DFT results

According to r2SCAN-D4/SMD//B3LYP-D4, the Al–O bond-breaking reaction of the Al2O3 model cluster Al(OH)2(H2O)-OAl(OH)2(H2O) with AcOH in water (extra explicit waters: 3, etchant: 1 M, path: new group binds to the metal first) (remark: this method missed its lab check; includes the metal's uptake of water; the metal may hold too few waters; forms with a further bridge, which can be much lower, were left out) has a ΔG of the reactant complex vs. separated reactants (25 °C) of -17.2 kJ/mol, a relative Gibbs energy of TS1 (Al-O bond forming and H transfer, 25 °C, separated reactants taken as zero) of 3.7 kJ/mol, a ΔG of the intermediate vs. separated reactants (bond intact, new ligand other than H2O on the metal, 25 °C) of -43.7 kJ/mol, a Gibbs energy at 25 °C of the second transition state, where the aluminum–oxygen bond breaks, referenced to infinitely separated reactants of 8.5 kJ/mol and a ΔG(separated reactants → product complex) at 25 °C of -18.9 kJ/mol.

According to ωB97M-V/SMD//B3LYP-D4, the aqueous-phase hydrolysis of the Ge-Si linkage by water in the GeHF2-SiH3 cluster representing SiGe (extra explicit H2O: 3, medium: pure water, mechanism: associative) (remark: this method missed its lab check) has a ΔG of the reactant complex vs. separated reactants (25 °C) of 15.3 kJ/mol, a relative Gibbs energy of TS1 (Ge-O bond forming and H transfer, 25 °C, separated reactants taken as zero) of 64.6 kJ/mol, a Gibbs free energy of the intermediate (adduct) relative to the separated reactants at 25 °C of 33.9 kJ/mol, a Gibbs free energy ΔG at 25 °C of the second transition state, in which the Ge–Si bond breaks and H is transferred, referenced to infinitely separated reactants of 165.8 kJ/mol and a ΔG(separated reactants → product complex) at 25 °C of -5.6 kJ/mol.

According to ωB97M-V/C-PCM//B3LYP-D4, the aqueous-phase hydrolysis of the Si-N linkage by water in the Si(NH2)3-NHCH3 cluster representing SiCN (extra explicit H2O: 3, medium: pure water, mechanism: associative) (remark: this method missed its lab check) has a ΔG of the reactant complex vs. separated reactants (25 °C) of 18.3 kJ/mol, a G_rel of the 1st TS (forming Si–O bond, 25 °C, zero at separated reactants) of 72.7 kJ/mol, a Gibbs free energy of the intermediate (adduct) relative to the separated reactants at 25 °C of 0.0 kJ/mol, a Gibbs energy at 25 °C of the second transition state, where the silicon–nitrogen bond breaks, referenced to infinitely separated reactants of -0.4 kJ/mol and a ΔG(separated reactants → product complex) at 25 °C of -44.6 kJ/mol.

According to r2SCAN-D4/SMD//B3LYP-D4, HF-assisted hydrolysis of the Si–O bond in the SiO2 cluster model Si(OH)2F-OSi(OH)3 in aqueous solution (explicit solvation by 3 further H2O, 1 mol dm⁻³ etchant, by an associative mechanism) (remark: this method missed its lab check) has a ΔG of the reactant complex vs. separated reactants (25 °C) of 1.1 kJ/mol, a Gibbs free energy of the intermediate (adduct) relative to the separated reactants at 25 °C of 36.2 kJ/mol, a G(TS2) − ΣG(isolated reactants) for Si–O bond breaking with 3 H transfers at 25 °C of 65.9 kJ/mol and a ΔG(separated reactants → product complex) at 25 °C of 14.5 kJ/mol.

At the PBE0-D3(BJ)/SMD//B3LYP-D4 level, the aqueous cleavage of the Mo-O bond of MoO2(OH)-OMoO2OH (a cluster model of MoO3) by HF2⁻ with NH4⁺ (3 further explicit waters, etchant at 1 mol/L, its parts already together, a path on which the metal first binds the new group) (remark: this method missed its lab check; includes the metal's uptake of water; the metal may hold too few waters; forms with a further bridge, which can be much lower, were left out) shows a ΔG of the reactant complex vs. separated reactants (25 °C) of -22.4 kJ/mol, a relative Gibbs energy of TS1 (Mo-F bond forming and H transfer, 25 °C, separated reactants taken as zero) of 1.8 kJ/mol, a ΔG of the intermediate vs. separated reactants (bond intact, new ligand other than H2O on the metal, 25 °C) of -14.1 kJ/mol and a ΔG(separated reactants → product complex) at 25 °C of -6.8 kJ/mol.

At the PBE0-D3(BJ)/SMD//B3LYP-D4 level, the aqueous cleavage of the Si-Ge bond of SiH(GeH3)(SiH3)-GeH3 (a cluster model of SiGe) by F⁻ (3 further explicit waters, etchant at 1 mol/L, associative path) (remark: this method missed its lab check) shows a ΔG of the reactant complex vs. separated reactants (25 °C) of 35.4 kJ/mol, a G_rel of the 1st TS (forming Si–F bond, 25 °C, zero at separated reactants) of 63.6 kJ/mol, a ΔG of the first intermediate (adduct) vs. separated reactants at 25 °C of 57.5 kJ/mol, a relative free energy of the bond-cleaved second intermediate bearing a new group on its center (25 °C, sum of isolated reactants set to zero) of 82.9 kJ/mol, a ΔG(25 °C) for separated reactants → TS3 (H transfer accompanying Si–O formation) of 104.7 kJ/mol and a ΔG(separated reactants → product complex) at 25 °C of 15.4 kJ/mol.

At the r2SCAN-D4/SMD//B3LYP-D4 level, water attack facilitated by HF(aq) on the SiN_x model cluster Si(OH)3-NHSiH3 with rupture of the Si–N bond (explicit solvation by 3 further H2O, 1 mol dm⁻³ etchant, by an associative mechanism) (remark: this method missed its lab check) shows a ΔG of the reactant complex vs. separated reactants (25 °C) of 13.4 kJ/mol, a G_rel of the 1st TS (forming Si–O bond, 25 °C, zero at separated reactants) of 43.7 kJ/mol, a Gibbs free energy of the intermediate (adduct) relative to the separated reactants at 25 °C of 23.6 kJ/mol and a ΔG(separated reactants → product complex) at 25 °C of -35.6 kJ/mol.

At the ωB97M-V/SMD//B3LYP-D4 level, the splitting of the Ge–Ge bond of the SiGe model cluster Ge(GeH3)(SiH3)(OH)-GeH3 in water with OH⁻ as the etching species (explicit solvation by 3 further H2O, 1 mol dm⁻³ etchant, by an associative mechanism) (remark: this method missed its lab check) shows a ΔG of the reactant complex vs. separated reactants (25 °C) of 14.0 kJ/mol, a relative Gibbs energy of TS1 (Ge-O bond forming and H transfer, 25 °C, separated reactants taken as zero) of 32.5 kJ/mol, a ΔG of the first intermediate (adduct) vs. separated reactants at 25 °C of 30.8 kJ/mol, a free energy of the second transition state (Ge–Ge bond breaking) with respect to the isolated reactants at 25 °C of 69.8 kJ/mol, a relative free energy of the bond-cleaved second intermediate bearing a new group on its center (25 °C, sum of isolated reactants set to zero) of 53.8 kJ/mol and a G_rel of the 3rd TS (H transfer, T = 25 °C, zero at separated reactants) of 83.2 kJ/mol.